Simulation summary

harmonic transition-state theory on rev-vdW-DF2 gives the reaction H2* + Br* → HBr* + H* on Si-terminated TaSi2(10-12) (remark: this method missed its lab check on barriers; a lower path, on which other bonds change too, may exist) a log10 of the forward rate constant in s⁻¹ (200 °C, per site at unit coverages) of -3.3, a log10 of the forward rate constant in s⁻¹ (300 °C, per site at unit coverages) of -1.1, a log10 of the forward rate constant in s⁻¹ (400 °C, per site at unit coverages) of 0.5 and a log10 of the backward rate constant in s⁻¹ (300 °C, per site at unit coverages) of 9.2.
harmonic transition-state theory on r2SCAN+rVV10//rev-vdW-DF2 gives C–O bond cleavage in chemisorbed CO, leaving C and O adatoms on Mo(111) (remark: the same calculation in rev-vdW-DF2 missed its lab check on barriers) a log10 of the forward rate constant in s⁻¹ (200 °C) of 6.3, a log10 of the forward rate constant in s⁻¹ (300 °C) of 7.4, a log10 of the forward rate constant in s⁻¹ (400 °C) of 8.2, a log10 of the backward rate constant in s⁻¹ (300 °C, per site at unit coverages) of -1.0 and a log10 of the reaction probability per collision from the gas (300 °C) of 0.0.
harmonic transition-state theory on RPBE//rev-vdW-DF2 gives the reaction Ru(acac)(CO)2* → Ru(acac)(CO)* + CO* on Ru(0001) (acac: acetylacetonate) a log10 of the forward rate constant in s⁻¹ (200 °C) of 13.0, a log10 of the forward rate constant in s⁻¹ (300 °C) of 13.1, a log10 of the forward rate constant in s⁻¹ (400 °C) of 13.1 and a log10 of the backward rate constant in s⁻¹ (300 °C, per site at unit coverages) of 3.2.
harmonic transition-state theory on RPBE//rev-vdW-DF2 predicts that the reaction Ta(N(CH3)2)4(NH)* → Ta(HN(CH3)2)(N(CH3)2)3N* on N-terminated ε-TaN(10-11) has a log10 of the forward rate constant in s⁻¹ (200 °C) of 8.4, a log10 of the forward rate constant in s⁻¹ (300 °C) of 9.2, a log10 of the forward rate constant in s⁻¹ (400 °C) of 9.8 and a log10 of the backward rate constant in s⁻¹ (300 °C) of 8.2.
harmonic transition-state theory on rev-vdW-DF2 predicts that the reaction RhCp(CO)2* → RhCp(CO)* + CO* on Rh(111) precovered with 5.1 H per nm² (1.57 nm² surface supercell) (remark: this method missed its lab check on clean surfaces' barriers; may be too fast, as any rise to the separated fragments isn't counted) has a log10 of the forward rate constant in s⁻¹ (200 °C) of 11.9, a log10 of the forward rate constant in s⁻¹ (300 °C) of 12.0, a log10 of the forward rate constant in s⁻¹ (400 °C) of 12.1 and a log10 of the reaction probability per collision from the gas (300 °C, if the layer doesn't block it) of 0.0.
harmonic transition-state theory on r2SCAN+rVV10//rev-vdW-DF2 gives the reaction Ir(cyclo[CH2CHCHCHCHCH])(MeCp)* → Ir(MeCp)* + cyclo[CH2CHCHCHCHCH]* on Ir(111) (remark: the same calculation in rev-vdW-DF2 missed its lab check on barriers; the barrier may be far too high, as the path may not begin at the reactant's lowest pose) a log10 of the forward rate constant in s⁻¹ (200 °C) of 5.6, a log10 of the forward rate constant in s⁻¹ (300 °C) of 7.1, a log10 of the forward rate constant in s⁻¹ (400 °C) of 8.2 and a log10 of the backward rate constant in s⁻¹ (300 °C, per site at unit coverages) of -2.0.
harmonic transition-state theory on r2SCAN+rVV10//rev-vdW-DF2 predicts that the reaction Ti(C6H6)2* → Ti(cyclo[CCHCHCHCHCH])(C6H6)* + H* on Si-terminated C54-TiSi2(111) (remark: the same calculation in rev-vdW-DF2 missed its lab check on barriers) has a log10 of the forward rate constant in s⁻¹ (200 °C) of 7.5, a log10 of the forward rate constant in s⁻¹ (300 °C) of 8.3, a log10 of the forward rate constant in s⁻¹ (400 °C) of 9.0, a log10 of the backward rate constant in s⁻¹ (300 °C, per site at unit coverages) of 3.4 and a log10 of the reaction probability per collision from the gas (300 °C) of -0.1.
harmonic transition-state theory on rev-vdW-DF2 predicts that the reaction Ti(CH3)Cl* → TiCl* + CH3* on Al-terminated Al3Ti(110) (remark: this method missed its lab check on barriers) has a log10 of the forward rate constant in s⁻¹ (200 °C) of 4.0, a log10 of the forward rate constant in s⁻¹ (300 °C) of 5.8, a log10 of the forward rate constant in s⁻¹ (400 °C) of 6.9 and a log10 of the backward rate constant in s⁻¹ (300 °C, per site at unit coverages) of 9.2.
harmonic transition-state theory on optB88-vdW//rev-vdW-DF2 gives the reaction Co(CH2CHCH)(CO)3* → Co(CO)3* + CH2CHCH* on Al/Co-terminated CoAl(110) (remark: the same calculation in rev-vdW-DF2 missed its lab check on barriers; the program warned about an electronic state) a log10 of the forward rate constant in s⁻¹ (200 °C) of 12.1, a log10 of the forward rate constant in s⁻¹ (300 °C) of 12.2, a log10 of the forward rate constant in s⁻¹ (400 °C) of 12.2 and a log10 of the backward rate constant in s⁻¹ (300 °C, per site at unit coverages) of 12.0.